DFT results

Crystal & Space group & Functional & Result & lab value \\
\hline
AlCuSTe & Cc, #9 & a learned potential, quasi-harmonic to first order, on a structure that the potential relaxed and DFT didn't & average linear thermal expansion coefficient at 300 K (machine-learning potential) 8.1 ×10⁻⁶ K⁻¹; average coefficient of linear thermal expansion between 300 and 1000 K from a machine-learned interatomic potential 8.9 ×10⁻⁶ K⁻¹; Grüneisen parameter γ at 300 K (MLIP) 1.00; thermal pressure coefficient αK_T at 300 K (MLIP) 1.67 MPa/K & - \\
CuAlSnS4 & Imma & a learned potential, quasi-harmonic to first order, on a structure that the potential relaxed and DFT didn't & average linear thermal expansion coefficient at 300 K (machine-learning potential) 9.8 ×10⁻⁶ K⁻¹; average coefficient of linear thermal expansion between 300 and 1000 K from a machine-learned interatomic potential 10.7 ×10⁻⁶ K⁻¹; Grüneisen parameter γ at 300 K (MLIP) 1.34; thermal pressure coefficient αK_T at 300 K (MLIP) 2.62 MPa/K; a-axis CTE at 300 K (MLIP) 9.4 ×10⁻⁶ K⁻¹; MLIP-predicted axial thermal expansion coefficient αb at 300 K 10.3 ×10⁻⁶ K⁻¹ & - \\
Ba2MnTe3 & Pnma & a learned potential, quasi-harmonic to first order, on a structure that the potential relaxed and DFT didn't & average linear thermal expansion coefficient at 300 K (machine-learning potential) 15.8 ×10⁻⁶ K⁻¹; Grüneisen parameter γ at 300 K (MLIP) 1.42; thermal pressure coefficient αK_T at 300 K (MLIP) 1.59 MPa/K; a-axis CTE at 300 K (MLIP) 18.4 ×10⁻⁶ K⁻¹; MLIP-predicted axial thermal expansion coefficient αb at 300 K 13.6 ×10⁻⁶ K⁻¹; αc (300 K, MLIP) 15.2 ×10⁻⁶ K⁻¹ & - \\
In2GeTe & I-42d & a learned potential, quasi-harmonic to first order, on a structure that the potential relaxed and DFT didn't & average linear thermal expansion coefficient at 300 K (machine-learning potential) 6.5 ×10⁻⁶ K⁻¹; average coefficient of linear thermal expansion between 300 and 1000 K from a machine-learned interatomic potential 6.9 ×10⁻⁶ K⁻¹; Grüneisen parameter γ at 300 K (MLIP) 0.72; thermal pressure coefficient αK_T at 300 K (MLIP) 0.90 MPa/K; a-axis CTE at 300 K (MLIP) 7.0 ×10⁻⁶ K⁻¹; MLIP-predicted axial thermal expansion coefficient αb at 300 K 7.0 ×10⁻⁶ K⁻¹ & - \\
CuGa2AsS2 & I-4m2 & a learned potential, quasi-harmonic to first order, on a structure that the potential relaxed and DFT didn't & average linear thermal expansion coefficient at 300 K (machine-learning potential) 7.5 ×10⁻⁶ K⁻¹; average coefficient of linear thermal expansion between 300 and 1000 K from a machine-learned interatomic potential 8.3 ×10⁻⁶ K⁻¹; Grüneisen parameter γ at 300 K (MLIP) 0.96; thermal pressure coefficient αK_T at 300 K (MLIP) 1.81 MPa/K; a-axis CTE at 300 K (MLIP) 7.2 ×10⁻⁶ K⁻¹; MLIP-predicted axial thermal expansion coefficient αb at 300 K 7.2 ×10⁻⁶ K⁻¹ & - \\
HfO6Si2 & C2/c, #15 & a learned potential, quasi-harmonic to first order, on a structure that the potential relaxed and DFT didn't & average linear thermal expansion coefficient at 300 K (machine-learning potential) 0.4 ×10⁻⁶ K⁻¹; average coefficient of linear thermal expansion between 300 and 1000 K from a machine-learned interatomic potential 1.5 ×10⁻⁶ K⁻¹; Grüneisen parameter γ at 300 K (MLIP) 0.060; thermal pressure coefficient αK_T at 300 K (MLIP) 0.13 MPa/K & - \\
CdHg2S3 & Cc, #9 & a learned potential, quasi-harmonic to first order, on a structure that the potential relaxed and DFT didn't & average linear thermal expansion coefficient at 300 K (machine-learning potential) 0.6 ×10⁻⁶ K⁻¹; average coefficient of linear thermal expansion between 300 and 1000 K from a machine-learned interatomic potential 1.2 ×10⁻⁶ K⁻¹; Grüneisen parameter γ at 300 K (MLIP) 0.070; thermal pressure coefficient αK_T at 300 K (MLIP) 0.12 MPa/K & - \\
IrOTi3 & Cmcm, #63 & a learned potential, quasi-harmonic to first order, on a structure that the potential relaxed and DFT didn't & average linear thermal expansion coefficient at 300 K (machine-learning potential) 7.4 ×10⁻⁶ K⁻¹; average coefficient of linear thermal expansion between 300 and 1000 K from a machine-learned interatomic potential 8.2 ×10⁻⁶ K⁻¹; Grüneisen parameter γ at 300 K (MLIP) 1.66; thermal pressure coefficient αK_T at 300 K (MLIP) 4.44 MPa/K; a-axis CTE at 300 K (MLIP) 7.0 ×10⁻⁶ K⁻¹; MLIP-predicted axial thermal expansion coefficient αb at 300 K 7.1 ×10⁻⁶ K⁻¹ & - \\
CuAl5S8 & F-43m & a learned potential, quasi-harmonic to first order, on a structure that the potential relaxed and DFT didn't & average linear thermal expansion coefficient at 300 K (machine-learning potential) 8.0 ×10⁻⁶ K⁻¹; average coefficient of linear thermal expansion between 300 and 1000 K from a machine-learned interatomic potential 9.1 ×10⁻⁶ K⁻¹; Grüneisen parameter γ at 300 K (MLIP) 1.20; thermal pressure coefficient αK_T at 300 K (MLIP) 2.41 MPa/K; a-axis CTE at 300 K (MLIP) 8.0 ×10⁻⁶ K⁻¹; MLIP-predicted axial thermal expansion coefficient αb at 300 K 8.0 ×10⁻⁶ K⁻¹ & - \\
CuGa3P2Se2 & P-4m2 & a learned potential, quasi-harmonic to first order, on a structure that the potential relaxed and DFT didn't & average linear thermal expansion coefficient at 300 K (machine-learning potential) 6.2 ×10⁻⁶ K⁻¹; average coefficient of linear thermal expansion between 300 and 1000 K from a machine-learned interatomic potential 6.9 ×10⁻⁶ K⁻¹; Grüneisen parameter γ at 300 K (MLIP) 0.84; thermal pressure coefficient αK_T at 300 K (MLIP) 1.50 MPa/K; a-axis CTE at 300 K (MLIP) 4.9 ×10⁻⁶ K⁻¹; MLIP-predicted axial thermal expansion coefficient αb at 300 K 4.9 ×10⁻⁶ K⁻¹ & - \\
zinc-blende gallium monophosphide & F-43m, #216 & a learned potential, quasi-harmonic to first order, on a structure that the potential relaxed and DFT didn't & average linear thermal expansion coefficient at 300 K (machine-learning potential) 4.6 ×10⁻⁶ K⁻¹; average coefficient of linear thermal expansion between 300 and 1000 K from a machine-learned interatomic potential 5.4 ×10⁻⁶ K⁻¹; Grüneisen parameter γ at 300 K (MLIP) 0.70; thermal pressure coefficient αK_T at 300 K (MLIP) 1.24 MPa/K; a-axis CTE at 300 K (MLIP) 4.6 ×10⁻⁶ K⁻¹; MLIP-predicted axial thermal expansion coefficient αb at 300 K 4.6 ×10⁻⁶ K⁻¹ & linear thermal expansion coefficient 5.3 10⁻⁶/K (cubic), Grüneisen parameter 0.76 (high-temperature value, thermal expansion), linear thermal expansion coefficient 5.3 10⁻⁶/K (zincblende, single crystal, 300 K, n-type, 1-8e16 cm-3) \\
Ba4BiAsO & I4mm & a learned potential, quasi-harmonic to first order, on a structure that the potential relaxed and DFT didn't & average linear thermal expansion coefficient at 300 K (machine-learning potential) 14.3 ×10⁻⁶ K⁻¹; Grüneisen parameter γ at 300 K (MLIP) 1.40; thermal pressure coefficient αK_T at 300 K (MLIP) 1.62 MPa/K; a-axis CTE at 300 K (MLIP) 18.3 ×10⁻⁶ K⁻¹; MLIP-predicted axial thermal expansion coefficient αb at 300 K 18.3 ×10⁻⁶ K⁻¹; αc (300 K, MLIP) 6.4 ×10⁻⁶ K⁻¹ & - \\
spinel zinc gallium oxide & Fd-3m, #227 & a learned potential, quasi-harmonic to first order, on a structure that the potential relaxed and DFT didn't & average linear thermal expansion coefficient at 300 K (machine-learning potential) 6.2 ×10⁻⁶ K⁻¹; average coefficient of linear thermal expansion between 300 and 1000 K from a machine-learned interatomic potential 7.7 ×10⁻⁶ K⁻¹; Grüneisen parameter γ at 300 K (MLIP) 1.23; thermal pressure coefficient αK_T at 300 K (MLIP) 3.67 MPa/K; a-axis CTE at 300 K (MLIP) 6.2 ×10⁻⁶ K⁻¹; MLIP-predicted axial thermal expansion coefficient αb at 300 K 6.2 ×10⁻⁶ K⁻¹ & - \\